At the AM05 level, the point defect Hf_{Nb} (8-fold site) in Nb₆Fe₇ [#166] (x_Hf = 16.7%) shows a density of states within about 0.4 eV of the Fermi level of 1.183 states/eV per atom, a spin polarisation near the Fermi level of -5.13 %, a net spin moment of the cell of 7.553 μB and a largest spin moment on one atom of 1.435 μB.
At the GGA-PBEsol level, the (0001) facet of Ni₂Se₃ [#167] (film thickness 5.2 Å) shows a mean distance to the nearest neighbour of 2.279 Å, a distance between the film's outermost nuclei of 2.766 Å and a shortest distance between two atoms of 2.254 Å.
According to r²SCAN, the point defect Mg_{Ni} in trirutile nickel tantalate (substituted fraction x = 1/4) has a net spin moment of the cell of 6 μB and a largest spin moment on one atom of 1.691 μB.
According to HSE12, the (100) facet of Nb₆WPd [#139] (film thickness 9.2 Å) has a theoretical band gap of 0.00 eV.
At the r²SCAN level, Ir substituting for Ta in B-Ta2O5 [C2/c] (1 in 8) shows a substitution energy of 9.01 eV.
At the HSE level, the (010) facet of BaPt₂GeBi [#11] (film thickness 4.7 Å) shows a theoretical band gap of 0.00 eV.
According to SOGGA, the point defect Oᵢ (q = 0) in Ga₅N₄As [#160] (30 atoms per supercell) has a density of states within about 0.4 eV of the Fermi level of 0.055 states/eV per atom.
According to HSE06+D3(BJ), C substituting for Se in 2H-TaSe2 [P63/mmc] (1 in 16) (remark: doubtful: the cells may differ in a second way, such as a distortion that only some of them made, so their differences needn't come from the stated change) has a density of states within about 0.4 eV of the Fermi level of 0.349 states/eV per atom.
At the HSE level, the point defect Be_{Al} (site 1 of 2) in GaAl₃As₄ [#25] (substituted fraction x = 1/12) shows a theoretical widest gap near the Fermi level of 1.964 eV and a theoretical gap between filled and empty levels of 0.000 eV. Measurements on undoped Ga0.25Al0.75As (alloy, F-43m) find a band gap of 2.0 eV (300 K, indirect, Schottky barrier photoresponse).
At the GGA-PBEsol level, the point defect Te_{Sb} in InGaAsSb [#17] (substituted fraction x = 1/8) shows a substitution energy of -0.04 eV.
At the TM level, the point defect Mn_{Pb} in Ti₆Pb₂O [#164] (substituted fraction x = 1/6) (remark: doubtful: it includes the strain energy of another functional's geometry) shows a substitution energy of 0.92 eV.
At the r²SCAN+D3(BJ) level, Hg₁₅BiO₁₆ [#8] shows a lattice constant a of 13.55 Å, a lattice constant b of 10.87 Å and a lattice constant c of 9.487 Å.
According to HSE, the (110) surface of PdAgZn2 [P4/mmm] (8.0 Å film) has a theoretical band gap of 0.00 eV.
At the DFT-LDA level, the (010) facet of Au₂GeBi₂ [#2] (film thickness 6.0 Å) (remark: doubtful: it includes the strain energy of another functional's geometry) shows a surface energy of 0.69 J/m².
At the r²SCAN level, the (100) facet of Ag₇Cu [#65] (film thickness 11.7 Å) shows a work function of 4.14 eV.
At the r²SCAN+D3(BJ)-ATM level, the (001) facet of cadmium orthosilicate [#70] (film thickness 14.8 Å) shows an ionization potential of 6.96 eV.
According to DFT-LDA, Ti₄H₃F₅ [#215] has a volume of 9.2 Å³ per atom.
At the r²SCAN level, the (112̄0) facet of HfTaNb₂C₄ [#160] (film thickness 7.9 Å) shows a work function of 3.64 eV.
According to r²SCAN, the (100) surface of Au4GaSnSb2 [I4/mmm] (11.2 Å film) has a density of states within about 0.2 eV of the Fermi level of 0.425 states/eV per atom.
According to SevenNet-0 (machine-learned potential), In₂Al₆AsPSb₆ [#8] has a formation energy of -0.21 eV per atom.
At the HSE03 level, a thin (110)-oriented layer of Pd₂AuZn (roughly 9 Å in thickness, outermost Au sites occupied by Mg) shows a density of states within about 0.2 eV of the Fermi level of 0.311 states/eV per atom.
According to HSE, the (110) facet of Sc₅Ru₄Au [#123] (film thickness 9.1 Å) has a density of states within about 0.2 eV of the Fermi level of 0.596 states/eV per atom.
At the SG4 level, Ni substituting for Cu in CaCu3Ir4O12 [Im-3] (1 in 6) shows a density of states within about 0.4 eV of the Fermi level of 0.698 states/eV per atom.
At the r²SCAN level, Y₄InSe₂S [#139] shows an elastic constant C33 of 181.8 GPa, an elastic constant C44 of 30.34 GPa, an energy of mixing from Y4InSe3 and Y4InS3 in the I4/mmm structure of 3.191 meV/atom, a Poisson's ratio (Hill average) of 0.248, a longitudinal speed of sound in a polycrystal of 4.912 km/s and a transverse speed of sound in a polycrystal of 2.842 km/s.
According to HSE, the (010) facet of Zr₂O [#58] (film thickness 8.5 Å) has a work function of 3.74 eV.
According to r²SCAN, the (101) facet of Sc₃Ru₂Ga [#123] (film thickness 12.2 Å) has a work function of 3.74 eV.
According to r²SCAN, a thin (101̄0)-oriented layer of La₆In₂Sb (around 8 Å in thickness, indices relative to the ordered structure's axes, outermost In exchanged for Ga) (remark: doubtful) has a density of states within about 0.2 eV of the Fermi level of 1.389 states/eV per atom.
At the r²SCAN level, the (101̄0) facet of MoVC₂ [#164] (film thickness 12.4 Å) shows a density of states within about 0.2 eV of the Fermi level of 0.654 states/eV per atom.
According to DFT-LDA, the (101̄1) facet of sodium bismuthide [#165] (film thickness 10.3 Å) has an electron affinity of 3.36 eV.
At the rVV10 level, a thin (0001)-oriented layer of cobalt(III) selenide (~10 Å thick) (remark: doubtful: the cells may differ in a second way, such as a distortion that only some of them made, so their differences needn't come from the stated change) shows a work function of 4.93 eV.
At the HSE level, the point defect Ba_{Pb} (q = 0) in BaPbSn₂O₆ [#25] (40 atoms per supercell) shows a theoretical widest gap near the Fermi level of 2.731 eV and a theoretical gap between filled and empty levels of 2.731 eV.
According to r²SCAN, the point defect Ru_{Fe} in WFeCo₂ [#123] (substituted fraction x = 1/8) has a density of states within about 0.4 eV of the Fermi level of 0.761 states/eV per atom.